* Au2Ag8In (C2/m, monoclinic), (001) surface, 12.5 Å slab: r2SCAN WF 4.2 eV